DD-r2SCANH predicts that Si substituting for N (next to 2 Ge and 1 Hf) in HfGeN2O in Cm (1 in 14) has a calculated widest gap in the density of states around EF of 3.021 eV, a calculated HOMO-LUMO energy gap ΔEHL of 3.021 eV, a total magnetic moment per cell of 1 μB and a maximum spin magnetic moment on a single atom of 0.362 μB.

DFT (PBEsol) gives Sb substituting for As (site 2 of 3) in Ga5Al2PAs6 in I-4m2 (1 in 12) a substitutional energy of 0.61 eV.

r2SCAN meta-GGA predicts that a neutral fluorine vacancy (V_F) (site 3 of 3) in triclinic AgSnF6 in P-1 (cell size N_atoms = 32) has an average outward breathing displacement of the defect's nearest neighbours of 0.309 angstrom and a maximum host-atom displacement of 0.772 angstrom.

r2SCAN meta-GGA gives a neutral indium vacancy (V_In) in rhombohedral Sc3Pt4In in R-3m (cell size N_atoms = 32) an average outward breathing displacement of the defect's nearest neighbours of -0.002 angstrom and a maximum host-atom displacement of 0.092 angstrom.

optPBE-vdW gives CaPb7Se8 in P4/mmm (far pair) (remark: doubtful: it includes the strain energy of another functional's geometry) an E_int of the pair (< 0 for attraction) of -0.019 eV.

DFT-LDA predicts that bromine replacing carbon (Br_C) in vanadium aluminum carbide MAX phase (on 1 of 8 sublattice sites) has a DOS within ~0.4 eV of EF of 0.647 states/eV per atom.

r2SCAN meta-GGA gives a (001)-oriented orthorhombic Mg2YPd surface in Cmcm (8.2 Å slab) a workfunction of 3.20 eV.

DFT (PBEsol) predicts that Pd2Au2Al in I4/mmm (remark: without LO-TO splitting) has a highest optical phonon frequency at Γ of 326 1/cm.

DFT (PBEsol) predicts that tetragonal Ca2Pd3AuAl4 in P-4m2 has a DOS within ~0.4 eV of EF of 0.504 states/eV per atom.

DFT-LDA gives Ca2Pd2Ag in Immm a DOS within ~0.2 eV of EF of 0.333 states/eV per atom.

DFT (PBEsol) gives a (110)-oriented B2 RhZn surface (18.9 Å slab) (remark: doubtful: the k-mesh, or the interpolation on it, may be too coarse) a DOS within ~0.2 eV of EF of 0.843 states/eV per atom.

HSE06 hybrid DFT predicts that orthorhombic La5Ni2Al in Fmmm has a DOS within ~0.4 eV of EF of 0.852 states/eV per atom.

HSE06 hybrid DFT gives Fe substituting for Si (site 1 of 3) in orthorhombic BaSi2 in Pnma (1 in 32) an a of 8.950 angstrom, a lattice constant b of 6.755 angstrom, a length of lattice vector c of 11.58 angstrom, an average nearest-neighbor distance at the 3-coordinate dopant site of 2.538 angstrom and a per-atom volume change ΔV/V0 of 0.063 %.

HSE06 hybrid DFT gives a (010)-oriented monoclinic SnGe4Si surface in Cm (d_slab = 6.1 Å, hydrogen termination) a calculated Eg (direct) of 2.014 eV and a surface energy γ relative to the bulk crystal and gas-phase H2 of 0.260 J m⁻².

MACE-MPA-0 (machine-learned potential) gives hexagonal Au2Bi3 in P63/mmc (remark: without LO-TO splitting) a highest optical phonon frequency at Γ of 99 1/cm.

r2SCAN meta-GGA gives tetragonal Zr2TiNi in P4/mmm a volume per atom of 18.1 Å³ per atom.